First-principles data

According to r²SCAN+rVV10, the reaction Si-H* + CoCp(CO)2 → Si-Co(CO)2* + CpH (ligand exchange on a hydrogen-ended surface) on H-terminated Si(100)-(2×1) with one H per dimer atom (surface supercell of 1.18 nm²) has a formed Co-Si bond length in the final state (FS) of 2.25 angstrom.